{"compound": "triclinic CrPt4", "space_group": "P-1", "system": "-3.6% equibiaxial strain in (100), other strain components zero", "method": "PBEsol", "net magnetic moment μ [μ_B/atom]": 0.00}
{"compound": "BeNaAgSiSe4", "space_group": "I-4", "system": "I-4 order with 33% unlike pairs", "method": "HSE06", "total energy minus that of the I-4 configuration in which 100% of pairs are unlike [meV/atom]": 92.05}